When a chromium substitutional on silver in delafossite silver indium oxide [R-3m] (7.69% Cr-doped) is calculated with r2SCAN meta-GGA (remark: doubtful: the moment doesn't fit the electron count, so bands are partly filled on this k-mesh), the total spin magnetic moment of the cell is 4.75 μB and the highest spin moment of any atom is 3.419 μB.